Calculated properties

We ran DFT-r2SCAN on Bᵢ in carbon (Fd3̄m) (charge state +1) and found that its on-site force constant of B (softest direction) is 10.8 eV/Å², its on-site force constant of B (intermediate direction) is 51.8 eV/Å² and its on-site force constant of B (stiffest direction) is 77.9 eV/Å². When the etch step (*O)3Si(SH) + HF(g) → (*O)2SiF(SH) + *OH (HF breaking the Si-O back bond) on α-cristobalite SiO2(101) with 4.9 single silanols per nm² (1.63 nm² cell) is calculated with HSE06-D3(BJ)//r2SCAN+rVV10 (remark: r2SCAN+rVV10 missed its lab check on barriers), the activation barrier (from the adsorbed state) is 1.41 eV, the transition-state energy (relative to the separated reactants) is 0.88 eV, the reverse barrier is 0.25 eV and the overall barrier (largest rise from any state to a later one) is 1.41 eV. When the reaction H* + H* → H2(g) (recombinative desorption) at the two atoms of one dimer (Si-H and Ge-H) on otherwise chlorine-terminated Si(001) 2x1 surface (A = 2.36 nm² per surface cell) is calculated with HSE06-D3(BJ)//r2SCAN+rVV10 (remark: not checked against measurements; other bonds change too; the surface rearranged as it relaxed), the reaction energy (to the separated products) is 1.86 eV, the reaction energy (to the adsorbed products, before desorption) is 1.71 eV and the desorption energy of the gaseous product is 0.15 eV. When tmm adsorbed on Al-terminated θ-CuAl2(001) (tmm: trimethylenemethane) is calculated with rev-vdW-DF2 (remark: this method missed its lab check), the formation energy (against CH4(g) and H2(g)) is 2.46 eV. When the reaction AlH(Cp)* → Al(Cp)* + H* on Al/Ir-terminated IrAl(110) is calculated with RPBE//rev-vdW-DF2 (remark: DFT didn't follow the whole path), the activation barrier from the adsorbed reactant is 0.69 eV. We ran ωB97X-D3(BJ) on gaseous AsH2(OSiMe3)⁺ (doublet, cation of: (trimethylsiloxy)arsine) and found that its Hirshfeld charge on the As atom is 0.63 e, its Hirshfeld charge on each lone H on the central As is 0.08 e, its Hirshfeld charge on the trimethylsiloxo ligand is 0.21 e, its Hirshfeld spin population on the As atom is 0.61, its Hirshfeld spin population on each lone H on the central As is 0.07 and its Hirshfeld spin population on the trimethylsiloxo ligand is 0.25. We ran r2SCAN+rVV10 on a neutral Sb atom on Si's site in H-covered Si(001)-2×1, strained by −3.0% in its plane (2.22 nm² cell) (remark: a state is metallic, and so sensitive to the k-mesh) and found that its Hirshfeld charge of the Sb atom (in the top atomic layer) is 0.23 e, its Hirshfeld charge of the Sb atom (in the second atomic layer) is 0.13 e, its Hirshfeld charge of the Sb atom (in the third atomic layer (between the dimer rows)) is 0.15 e, its Hirshfeld charge of the Sb atom (in the third atomic layer (under a dimer row)) is 0.15 e, its Hirshfeld charge of the Sb atom (in the fourth atomic layer (between the dimer rows)) is 0.15 e and its Hirshfeld charge of the Sb atom (in the fourth atomic layer (under a dimer row)) is 0.14 e. When H transfer from adsorbed CpH to the Si-terminated NbSi₂(101̄2) surface to leave adsorbed Cp is calculated with harmonic transition-state theory on optB88-vdW//rev-vdW-DF2 (remark: the same calculation in rev-vdW-DF2 missed its lab check on barriers; the surface itself rearranges), the log10 of the forward rate constant in s⁻¹ (200 °C) is 4.3, the log10 of the forward rate constant in s⁻¹ (300 °C) is 6.0, the log10 of the forward rate constant in s⁻¹ (400 °C) is 7.2, the log10 of the backward rate constant in s⁻¹ (300 °C, per site at unit coverages) is 4.4 and the log10 of the reaction probability per collision from the gas (300 °C) is -1.1. When a free pair of neutral technetium and palladium atoms (lowest state identified, spin-unrestricted SCF) is calculated with scalar-relativistic CCSD(T) (remark: unlike r2SCAN's), the net number of unpaired spins (0.7 Å apart) is 5, the net number of unpaired spins (0.8 Å apart) is 5 and the net number of unpaired spins (1.6 Å apart) is 1. When the reaction Ru(dmbd)(CO)3 → C9H9O3Ru* + H* (by C-H scission; Ru(dmbd)(CO)3 = tricarbonyl(2,3-dimethylbutadiene)ruthenium) at a full inhibitor layer of 3-hexyne (bound by hexyne → C6H9* + ½ H2; 3.2 per nm²) on clean Ru(0001) (lateral cell area 1.57 nm², under 10 Pa of gas) is calculated with transition-state theory on rev-vdW-DF2//r2SCAN+rVV10 (remark: not checked against measurements; a product has no bond to the surface, and might desorb; assumes that the H is carried off; the inhibitors move aside, over an unknown barrier; with estimated vibrations), the log10 of the net rate per site in s⁻¹, ignoring competing reactions (150 °C) is -24.5, the log10 of the net rate per site in s⁻¹, ignoring competing reactions (250 °C) is -20.4 and the log10 of the net rate per site in s⁻¹, ignoring competing reactions (350 °C) is -17.5. We ran DFT-r2SCAN on an O atom (bonded to 1 In, 1 Ga and 1 Zn at 1.82 to 2.17 Å) in a-InGaZnO₄ at a low density of 4.75 g/cm³ (pristine structure from quench run 5) (remark: such values missed their lab check; a learned potential made the glass) and found that its quadrupole coupling C_Q of ¹⁷O is 3.91 MHz and its field-gradient asymmetry η is 0.89. We ran r2SCAN-D4//ωB97X-D3(BJ) on the gas-phase electron–CrOCl₃ collision process yielding the CrCl₃⁺ fragment ion, a neutral O atom and 2 free electrons (remark: not checked against measurements) and found that its thermochemical threshold energy at 0 K is 14.44 eV. We ran r2SCAN+rVV10//rev-vdW-DF2 on *CF₄ → *CF₃ + *F over Mo(110) (remark: not checked against measurements) and found that its reaction energy (each species adsorbed separately) is -1.99 eV. We ran r2SCAN + transition-state theory on interstitial H in amorphous In-Ga oxide (In:Ga = 1:5) (180-atom sample no. 4) (remark: a learned potential made the glass; the activation energy is too high, to judge by measurements) and found that its log10 of the defect's diffusivity in cm²/s (at 100 °C, Fermi level at the conduction band minimum, with trapping at charge -1) is -18.7, its log10 of the defect's diffusivity in cm²/s (at 200 °C, Fermi level at the conduction band minimum, with trapping at charge -1) is -15.1, its log10 of the defect's diffusivity in cm²/s (at 300 °C, Fermi level at the conduction band minimum, with trapping at charge -1) is -12.7 and its log10 of the defect's diffusivity in cm²/s (at 400 °C, Fermi level at the conduction band minimum, with trapping at charge -1) is -11.0. When an unsupported 6-cation-layer ZrO₂ (110) slab cleaved from the tetragonal P42/nmc phase (indexed with a = 3.6 Å, b = 3.6 Å, c = 5.2 Å, clean slab biaxially strained by -1.5%) is calculated with one-shot HSE06 on r2SCAN+rVV10 orbitals and geometries (remark: not checked against measurements; it may have no barrier to the lower form; only metastable; the k-mesh can miss a band edge), the ionisation energy (mean of both faces) is 8.41 eV, the electron affinity (mean of both faces) is 3.40 eV and the computed band gap (counting any surface states) is 5.00 eV. We ran HSE06-D3(BJ)//r2SCAN+rVV10 with a CCSD(T) cluster correction on the etch step (*N)2(*NH)SiF + CHF3(g) → (*N)2SiF2···*NH(CHF2) (CHF3 adding across the Si-N back bond (to *NH)) on F/NH-terminated β-Si₃N₄(0001) (6.0 F/nm², 6.0 NH/nm²) (simulation cell of 1.50 nm²) (remark: r2SCAN+rVV10 missed its lab check on barriers) and found that its activation barrier (from the adsorbed state) is 4.03 eV, its transition-state energy (relative to the separated reactants) is 3.80 eV, its reverse barrier is 0.77 eV and its overall barrier (largest rise from any state to a later one) is 4.03 eV.